| Compound | Space group | System | Theory | Remark | Surface energy [J/m²] |
|---|---|---|---|---|---|
| SbAs$_{3}$Te$_{6}$ | P2$_{1}$/m | (001) surface plane | r2SCAN+rVV10 | - | 0.2 |
| Fe$_{5}$Al$_{2}$Si | I4/mmm | (001) surface plane | DFT-r2SCAN | - | 2.2 |
| MgZn2S3 | Cmc21 | (310) surface | r2SCAN+rVV10 | - | 0.7 |
| CaPtP | P6$_{3}$/mmc | (11-24) surface plane | r2SCAN+rVV10 | - | 1.2 |
| NaSbI$_{4}$ | P2/c | (111) surface plane | r2SCAN+rVV10 | - | 0.2 |
| BiSe$_{2}$ | C2/m | (20-3) surface plane | r2SCAN+rVV10 | may be polar | 0.5 |
| LaNi$_{3}$In$_{6}$ | Pmmn | (012) surface plane, no spin | DFT-r2SCAN | - | 1.0 |
| BaSrMgAs$_{2}$ | Cmc2$_{1}$ | (001) surface plane | r2SCAN+rVV10 | may be polar | 0.8 |